## Li<sub>2</sub>Sm<sub>2</sub>Ge<sub>3</sub> (#63), (001) face, LiGe termination above Sm<sub>2</sub>Ge
r2SCAN results
direction-averaged surface stress (tensile positive): 2.1 N/m

## β-Ga<sub>2</sub>O<sub>3</sub>, Be-Be pair (Be<sub>Ga</sub>–Be<sub>Ga</sub>)
HSE06 results
association energy (positive means attraction) for Be<sub>Ga</sub><sup>0</sup> + Be<sub>Ga</sub><sup>0</sup> ⇌ (Be<sub>Ga</sub>-Be<sub>Ga</sub>)<sup>0</sup>: 0.07 eV
association energy (positive means attraction) for Be<sub>Ga</sub><sup>1-</sup> + Be<sub>Ga</sub><sup>0</sup> ⇌ (Be<sub>Ga</sub>-Be<sub>Ga</sub>)<sup>1-</sup>: 0.09 eV
association energy (positive means attraction) for Be<sub>Ga</sub><sup>1-</sup> + Be<sub>Ga</sub><sup>1-</sup> ⇌ (Be<sub>Ga</sub>-Be<sub>Ga</sub>)<sup>2-</sup>: -0.31 eV

## ordered Ga<sub>0.25</sub>Al<sub>0.75</sub>N (#31), (100) face, Al<sub>2</sub>N<sub>2</sub> termination above GaAlN<sub>2</sub>, from the bulk band edges
HSE06 results
electron affinity χ: 1.70 eV

## ScAu (Pm-3m), (100) surface, ending in half a plane of Au over Sc
r2SCAN results
surface energy: 1.48 J/m2

## AgSO3F (P21), O on F's site, site 2a at 0.26 0.12 0.53
r2SCAN with HSE06 band edges results
remark: further charges may be stable
(0/1-) thermodynamic transition level above the valence band edge: 1.98 eV
(0/1-) thermodynamic transition level below the conduction band edge: 2.41 eV

## Ca2SnS4 (Pnma), (010) surface, ending in half a plane of Ca over S, from the bulk band edges
r2SCAN+rVV10 results
electron affinity χ: 3.17 eV

## Hf<sub>2</sub>Ge (#140), (100) face, Hf termination above Ge
r2SCAN results
displacement of surface hafnium atoms away from the middle of the slab: -0.19 Å

## Zr2SeS3 (C2/m), F on Se's site, in the growth that favours it most
r2SCAN+rVV10 with HSE06 band edges results
ΔE<sub>f</sub>(q = +1) with the Fermi energy at the VBM: -0.51 eV
ΔE<sub>f</sub>(q = 0) with the Fermi energy at the VBM: 0.82 eV

## ordered Hf<sub>0.5</sub>Zr<sub>0.5</sub>O<sub>2</sub> (#7), Mg-Ti pair (Mg<sub>Hf</sub>–Ti<sub>Hf</sub>), chemically ordered alloy
PBE0 results
remark: the host may rearrange around Mg_Hf–Ti_Hf(+2); the host may rearrange around Mg_Hf–Ti_Hf(+1)
(2+/1+) thermodynamic transition level above the valence band edge: 0.85 eV

## LaIr3Si7 (R-3c), (10-11) surface, ending in Si over IrSi
r2SCAN results
work function Φ: 4.52 eV

## Tl<sub>3</sub>BSe<sub>3</sub> (#11), Pb incorporated on the Tl sublattice (Pb<sub>Tl</sub>), Wyckoff position 4f (0.27, 0.56, 0.67)
r2SCAN+rVV10 with HSE06 band edges results
(1+/0) thermodynamic transition level above the valence band edge: 1.23 eV
(1+/0) thermodynamic transition level below the conduction band edge: 0.01 eV

## Ba4Nb14O23 (Cmmm), neutral Ba vacancy, Ba-rich
r2SCAN results
unrelaxed formation energy E<sub>f</sub>: 4.98 eV
change in total magnetization: 0.0 μB

## CrMnAl (#107), (110) face, CrMnAl termination above CrMnAl
r2SCAN results
local magnetic moment of the topmost Mn atoms: 3.63 μB
local magnetic moment of the topmost Cr atoms: 3.21 μB

## MgCoBO<sub>4</sub> (#62), F incorporated on the O sublattice (F<sub>O</sub>), crystallographic site 8d, x/a = 0.15, y/b = 0.54, z/c = 0.28
r2SCAN with HSE06 band edges results
number of singly occupied orbitals in the +1 charge state: 0.00
number of singly occupied orbitals in the 0 charge state: 1

## CaIn<sub>2</sub>O<sub>4</sub> (#227), (311) face, half a plane of In termination above 3 O
r2SCAN results
energy of occupied surface states above the valence band maximum: 0.80 eV
energy of the lowest unoccupied surface state below the CBM: 1.12 eV
direction-averaged surface stress (tensile positive): 1.1 N/m

## β-Si<sub>3</sub>N<sub>4</sub>, Cd incorporated on the Si sublattice (Cd<sub>Si</sub>)
DD-RSH-CAM results
remark: further charges may be stable
zero-phonon line for electron capture in charge state -1: 4.63 eV
Franck-Condon shift d<sub>FC</sub> for capture of an electron by a center of charge -1: 0.98 eV
average phonon energy ⟨ħω⟩ for electron trapping at a defect of charge -1: 92 meV
lower-bound Huang-Rhys factor for capture of an electron by the defect with charge -1: 10.7
classical barrier for electron capture by multiphonon emission at a center of charge -1: 3.41 eV
PL peak position for radiative electron capture by the -1 charge state: 3.65 eV

## chalcopyrite AgInSe2 (I-42d), In on Ag's site, in the growth that favours it most
r2SCAN+rVV10 with HSE06 band edges results
remark: further charges may be stable
defect formation energy at mid-gap: 0.21 eV

## MgO (Fm-3m), Ti migration by the interstitial mechanism, rock-salt, charge +2, unpaired electrons: 2
HSE06 results
remark: In r2SCAN a form with the displaced host atom further from the guest, or the host further rearranged, lies up to 0.2 eV below the lowest compact form
migration barrier in all three dimensions: 0.89 eV

## Ba<sub>3</sub>NiAu (#12), (001) face, Au termination above Ba
r2SCAN+rVV10 results
surface energy: 0.51 J/m2

## trirutile-type NiSb<sub>2</sub>O<sub>6</sub>, (110) face, 3 O termination above Ni<sub>2</sub>Sb<sub>4</sub>O<sub>6</sub>, from the bulk band edges
HSE06 results
electron affinity χ: 6.29 eV

## GeSe<sub>2</sub> (#43), vacant Se site (Va<sub>Se</sub>), Wyckoff 16b, (x, y, z) = (0.05, 0.07, 0.21)
r2SCAN+rVV10 with HSE06 band edges results
remark: further charges may be stable; From another starting structure this defect rearranged the whole cell, so a lower form exists, its energies are upper limits, and its levels may be wrong
number of singly occupied orbitals in the +2 charge state: 0.00
number of singly occupied orbitals in the 0 charge state: 0.00
number of singly occupied orbitals in the -1 charge state: 1
number of singly occupied orbitals in the -2 charge state: 0.00

## bixbyite In<sub>2</sub>O<sub>3</sub> (#206), Ge-Mo pair (Ge<sub>In</sub>–Mo<sub>In</sub>)
HSE06 results
association energy (positive means attraction) for Ge<sub>In</sub><sup>1+</sup> + Mo<sub>In</sub><sup>3+</sup> ⇌ (Ge<sub>In</sub>-Mo<sub>In</sub>)<sup>4+</sup>: -0.69 eV
association energy (positive means attraction) for Ge<sub>In</sub><sup>1+</sup> + Mo<sub>In</sub><sup>2+</sup> ⇌ (Ge<sub>In</sub>-Mo<sub>In</sub>)<sup>3+</sup>: -0.48 eV

## KMnO4(210) (Pnma, No. 62), O termination above O and KMnO2, from the bulk band edges
HSE06 results
ionization energy: 8.94 eV

## RbBSe<sub>3</sub> (#14), Br incorporated on the Se sublattice (Br<sub>Se</sub>), Wyckoff 4e, fractional coordinates (0.04, 0.69, 0.86), defect formation energy minimized over allowed chemical potentials
r2SCAN+rVV10 with HSE06 band edges results
ΔE<sub>f</sub>(q = +1) with the Fermi energy at the VBM: 0.71 eV
ΔE<sub>f</sub>(q = 0) with the Fermi energy at the VBM: 1.50 eV
ΔE<sub>f</sub>(q = -1) with the Fermi energy at the VBM: 2.87 eV

## SrBi2SnS6 (R3), (10-11) surface, ending in half a plane of S over Sn, from the bulk band edges
r2SCAN+rVV10 results
ionization energy: 6.07 eV

## CdZn3Se4 (P-4m2), interstitial H, in the growth that favours it most
r2SCAN+rVV10 with HSE06 band edges results
ΔE<sub>f</sub>(q = +1) with the Fermi energy at the VBM: 0.88 eV
ΔE<sub>f</sub>(q = 0) with the Fermi energy at the VBM: 2.87 eV
ΔE<sub>f</sub>(q = -1) with the Fermi energy at the VBM: 3.91 eV

## Bi<sub>2</sub>TeS<sub>2</sub> (#160)
r2SCAN+rVV10 results
exfoliation energy normalised by in-plane area: 19.8 meV/Å^2
E<sub>exfoliation</sub>: 59 meV/atom
vacuum level difference between the two sides of the monolayer: 0.87 eV
layer thickness between outermost atomic planes: 6.82 Å

## wurtzite ZnO, Na-vacancy pair (Na<sub>Zn</sub>–Va<sub>O</sub>)
HSE06 results
remark: shallow levels aren't counted
most positive stable charge state: 1 e
lowest stable q: -1 e

## Cu2HfTe2Se (C2/m), Cu vacancy, site 4i at 0.29 0 0.58
HSE06 results
(0/1-) thermodynamic transition level above the valence band edge: 0.02 eV
(0/1-) thermodynamic transition level below the conduction band edge: 0.86 eV

## TaIrSi (#62), (001) face, Ir termination above Si
r2SCAN results
direction-averaged surface stress (tensile positive): 4.0 N/m

## Hf<sub>2</sub>RhIrAs<sub>2</sub> (#6), Ge incorporated on the As sublattice (Ge<sub>As</sub>), Wyckoff 1b, (x, y, z) = (0.62, 0.5, 0.38)
r2SCAN with HSE06 band edges results
(0/1-) thermodynamic transition level above the valence band edge: 0.01 eV
(0/1-) thermodynamic transition level below the conduction band edge: 0.55 eV

## La2Cu2O5 (C2/c), (001) surface, ending in Cu over CuO2
r2SCAN results
local magnetic moment of the topmost Cu atoms: 0.51 μB